Simulation summary

With RPBE, we obtain for F diffusion along the Σ7 (21-30)[0001] symmetric tilt grain boundary in hcp Ru (remark: the same calculation in r2SCAN missed its lab check) an energy difference between substitutional F and the most stable state of F there of 0.00 eV, an energy of the F_Ru–V_Ru pair relative to the most stable F state there of 0.52 eV and an excess energy of F on an interstitial site over the most favorable F configuration there of 0.13 eV.